DFT results

According to HSE, the (110) surface of ZrCu2In (Fm-3m) (9.0 Å film) has a work function φ of 4.54 eV.

According to r2SCAN+SOC, the (100) surface of YPt2Cu (I4/mmm, No. 139) (6.1 Å slab) has a work function φ of 3.77 eV.

According to HSE, the (10-11) surface of Pt2Au3 (R-3m) (4.9 Å film) (remark: doubtful) has a work function φ of 5.86 eV.

At the GGA-PBEsol level, the (100) surface of YbRu2Ge2 (I4/mmm, No. 139) (4.2 Å slab) shows a work function φ of 4.37 eV.

At the HSE level, a (11-20) thin film of BaPdAs (roughly 9 Å in thickness, outermost Pd sites occupied by Co) shows a work function φ of 3.13 eV.

At the r²SCAN level, the (010) surface of Ag3Cu4 (Cm) (4.1 Å film) shows a work function φ of 4.24 eV.

According to r2SCAN+SOC, the (010) surface of HfPt3Pd4 (Immm) (9.9 Å film) has a work function φ of 4.86 eV.

At the DFT-LDA level, the (100) surface of Sc4Ge2O (I4/mmm, No. 139) (10.3 Å slab) shows a work function φ of 3.36 eV.

According to r²SCAN, the (11-20) surface of Pt2NiAg (R-3m, No. 166) (8.2 Å slab) has a work function φ of 4.60 eV.

According to HSE06+D3(BJ), a two-dimensional structure of SnTe2 (R-3m, No. 166) (2L) has a work function φ of 5.09 eV.

According to r²SCAN, a (001) film of InSe (about 9 Å thick) (remark: doubtful) has a work function φ of 4.25 eV.

According to DFT-LDA, a (110) thin film of NbPt4Pd2 (film thickness ~11 Å, plane indexed on the ordered lattice, Ni replacing the outermost Pd atoms) has a work function φ of 5.33 eV.